Calculated properties

perovskite BaTiO3:Ca (5 Ca_Ba per 8 f.u.), one special quasirandom structure, stress-free / LDA (remark: not checked against measurements; the perovskite cell's tilts and polarity may come from its cation order) / energy relative to 0.375 perovskite BaTiO3 + 0.625 perovskite CaTiO3: 173.3 meV per formula unit